Task: estimate the LDA on r2SCAN+rVV10 geometries result for the short-circuited HfN(111)/Pca2_1-Hf<sub>0.5</sub>Zr<sub>0.5</sub>O<sub>2</sub>(001)/HfN(111) heterostructure with each electrode terminated by its Hf plane (abrupt monodomain MFM stack, ordered alloy of 8 cation layers, rs-HfN strained to the ferroelectric's lattice, P with respect to cubic fluorite) (remark: the same calculation in HSE06 missed its lab check; the electrode is strained by up to 5.3%; the film became distorted at an interface).
Answer: Schottky barrier for electrons Φ<sub>Bn</sub> (P away from the contact) 0.76 eV and n-type Schottky barrier with polarisation pointing towards the interface 0.31 eV

Q: What does r2SCAN meta-GGA give for a Zn atom (bonded to 4 O; 3.02 Å from the defect) at interstitial H (charge -1; as a hydroxyl; nearest metals In at 2.5 Å, Zn at 2.6 Å, In at 2.7 Å, In at 2.7 Å and Zn at 2.8 Å) in non-crystalline In–Ga–Zn oxide with [In]:[Ga]:[Zn] = 1:2:1 (remark: not checked against measurements; a learned potential made the glass; it may ionize in a larger cell; metals trap two of the electrons, and in HSE06 such forms are almost never as stable as charge +1; includes a lasting rearrangement of the glass; without the cell's charged background, about 0.2 eV higher per unit of positive charge; with the core hole its sign may differ)?
A: The Zn 1s XPS binding energy shift (initial-state approximation) referenced to the mean of all Zn sites in the defect-free film is -0.16 eV and the Zn 1s binding energy shift in the initial-state approximation, relative to the same atom without the defect is -0.09 eV.